orthorhombic SiCO<sub>4</sub> [C222<sub>1</sub>, No. 20], Ge<sub>Si</sub>, 1/4 substitution by DFT-PBEsol (remark: doubtful) => ΔE<sub>sub</sub> 3.33 eV
TiSi3O8 [Immm], P substituting for O (site 2 of 3), 1 in 24 by r²SCAN+rVV10 (remark: doubtful: it includes the strain energy of another functional's geometry) => ΔE<sub>sub</sub> 9.53 eV
hexagonal Ti<sub>4</sub>AlGeC<sub>2</sub> [P-6m2, No. 187], Si<sub>Ge</sub>, 1/4 substitution by DFT (LDA) => ΔE<sub>sub</sub> 0.12 eV
SbBr3 [C2/m], Cl substituting for Br (site 2 of 2), 1 in 24 by PBEsol+D3 (remark: doubtful: it includes the strain energy of another functional's geometry) => ΔE<sub>sub</sub> -0.06 eV
hexagonal TaMoS<sub>4</sub> [P-6m2, No. 187], W<sub>Mo</sub>, 1-in-4 doping, with +1% equibiaxial strain parallel to (0001) by PET-OMat-S (machine-learned potential) (remark: doubtful: it includes the strain energy of another functional's geometry) => ΔE<sub>sub</sub> 0.19 eV
Ga3AlN4 [P3m1], Ge substituting for N (site 3 of 4), 1 in 16 by MACE-MPA-0 (machine-learned potential) => ΔE<sub>sub</sub> 5.06 eV
monoclinic LaYTa<sub>2</sub>O<sub>8</sub> [P2, No. 3], W<sub>Ta</sub> (site 1 of 2), 1/4 substitution by DFT-PBEsol (remark: doubtful) => ΔE<sub>sub</sub> 3.61 eV
Sn2Ge5Si5 [Pm], Sb substituting for Si (site 3 of 5), 1 in 10 by RPBE (remark: doubtful: it includes the strain energy of another functional's geometry) => ΔE<sub>sub</sub> 0.50 eV